DFT results

- ZrO$_{2}$ (Pca2₁) doped with Ce at 6.25% of the cation sublattice, (001) film at -3% biaxial strain, one quasi-random Zr30Ce2O64 cell: r²SCAN+rVV10 density ρ 6.345 g/cm3, effective infrared-active mode frequency 320 cm^-1
- polar orthorhombic (Pca21) HfO2 with Cr on 6.25% of the cation sites and compensating vacancies on 1.56% of the O sites, stress-free, one quasi-random Hf30Cr2O63 cell: r²SCAN+rVV10 density ρ 10.201 g/cm3, effective infrared-active mode frequency 315 cm^-1
- solid Fe(C6H5O)(C5H5) (C6H5O has SMILES [O-]C=C1C=CC=C1), molecular crystal, space group P212121, 4 formula units per primitive cell: rev-vdW-DF2 mass density 1.674 g/cm3, smallest lattice constant 7.637 angstrom, intermediate unit cell dimension 10.176 angstrom, longest lattice parameter 10.927 angstrom, lowest optical phonon frequency ω$_{opt}$(Γ) 32 cm^-1
- wurtzite GaN with Yb on 4.17% of the cation sites, stress-free, one quasi-random Ga46Yb2N48 cell: r²SCAN+rVV10 density ρ 6.350 g/cm3, effective polar-mode frequency perpendicular to the c-axis 549 cm^-1, ω$_{eff}$,∥ of the polar phonons (∥ c) 522 cm^-1
- monoclinic Hf$_{0.5}$Zr$_{0.5}$O$_{2}$, space group P21/c, with Ce substituted on 6.25% of the cation sublattice, clamped to the polar phase's (001) plane at +2% biaxial strain, in its own lowest orientation, one quasi-random Hf15Zr15Ce2O64 cell: r²SCAN+rVV10 density ρ 7.849 g/cm3, effective infrared-active mode frequency 339 cm^-1
- orthorhombic Hf1 Si2 (space group Cmcm, No. 63), antisite mixing between the sublattices, long-range order parameter 0.76, where 1 is ordered and 0 random: DFT (PBEsol) (remark: the lattice partly rebuilt itself on relaxing) density ρ 7.95 g/cm3, relative volume difference from the pristine crystal with the same number of sites (uncertain by 0.5 percentage points or more) 2.8 %
- polar Pca2₁ phase of Hf$_{0.5}$Zr$_{0.5}$O$_{2}$ with 12.5 cat.% Fe and compensating vacancies on 3.12% of O sites, stress-free, one quasi-random Hf14Zr14Fe4O62 cell: r²SCAN+rVV10 density ρ 7.775 g/cm3, effective infrared-active mode frequency 290 cm^-1
- PtSi (space group Pnma), randomly placed Pt atoms on Si sites, 12.0 per 100 lattice sites, or 24% of the Si sites: DFT (PBEsol) (remark: the perfect host distorts too; the lattice partly rebuilt itself on relaxing; a cell changed shape, which a film might not allow) density ρ 14.4 g/cm3, relative volume difference from the pristine crystal with the same number of sites (uncertain by 0.5 percentage points or more) 1.7 %
- wurtzite-type GaN with calcium substituted on 12.5% and hafnium on 12.5% of the cation sites, stress-free, one quasi-random Ga36Ca6Hf6N48 cell: r²SCAN+rVV10 density ρ 6.246 g/cm3, effective polar-mode frequency perpendicular to the c-axis 506 cm^-1, ω$_{eff}$,∥ of the polar phonons (∥ c) 459 cm^-1
- polar orthorhombic (Pca21) Hf0.5Zr0.5O2 with La on 6.25% of the cation sites and compensating vacancies on 1.56% of the O sites, stress-free, one quasi-random Hf15Zr15La2O63 cell: r²SCAN+rVV10 density ρ 8.097 g/cm3, effective infrared-active mode frequency 296 cm^-1
- wurtzite ZnO with Mg on 66.7% of the cation sites, (0001) film at -3% biaxial strain, one quasi-random Mg32Zn16O48 cell: r²SCAN+rVV10 density ρ 3.938 g/cm3, effective polar-mode frequency perpendicular to the c-axis 505 cm^-1, ω$_{eff}$,∥ of the polar phonons (∥ c) 479 cm^-1
- t-phase ZrO$_{2}$ (space group P42/nmc) with 3.12 cation% In and 3.12 cation% Ta, stress-free, one quasi-random Zr30InTaO64 cell: r²SCAN+rVV10 density ρ 6.261 g/cm3, effective infrared-active mode frequency 174 cm^-1
- cubic N1 Zr1 (space group Fm$\bar{3}$m, No. 225), Cl randomly substituted for N, 5.8 per 100 lattice sites, or 12% of the N sites: DFT (PBEsol) density ρ 7.18 g/cm3, relative volume difference from the pristine crystal with the same number of sites (uncertain by 0.5 percentage points or more) 5.4 %
- Y-substituted wurtzite Al$_{0.75}$Sc$_{0.25}$N (4.17% cation-site substitution), stress-free, one quasi-random Al34Sc12Y2N48 cell: r²SCAN+rVV10 density ρ 3.474 g/cm3, effective polar-mode frequency perpendicular to the c-axis 609 cm^-1, ω$_{eff}$,∥ of the polar phonons (∥ c) 499 cm^-1
- HfO$_{2}$ (Pca2₁) doped with Si at 3.12% of the cation sublattice, stress-free, one quasi-random Hf31SiO64 cell: r²SCAN+rVV10 density ρ 10.355 g/cm3, effective infrared-active mode frequency 300 cm^-1
- Cd-substituted wurtzite ZnO (8.33% cation-site substitution), stress-free, one quasi-random Zn44Cd4O48 cell: r²SCAN+rVV10 density ρ 5.894 g/cm3, effective polar-mode frequency perpendicular to the c-axis 398 cm^-1, ω$_{eff}$,∥ of the polar phonons (∥ c) 375 cm^-1